Formula	Case	Theory	Remark	Shift of the onset of the O K-edge absorption (relative to the same atom without the defect) [eV]	Shift of the centroid of the O K-edge absorption (relative to the same atom without the defect) [eV]
non-crystalline InGaZnO4 formed by cooling at 3 kelvin per picosecond	O atom (neighbours Zn at 1.96 Å (which has 4 O), In at 2.04 Å (4 O), In at 2.13 Å (6 O), Zn at 2.15 Å (3 O); 2.62 Å from the defect) at an O vacancy (charge 0; the missing O was bonded to 1 In, 1 Ga and 2 Zn; nearest metals Zn at 1.7 Å, Ga at 1.8 Å, Zn at 2.3 Å, In at 2.4 Å and Zn at 2.9 Å)	r2SCAN with a full core hole	such values missed their lab check; a learned potential made the glass	-0.44	-0.12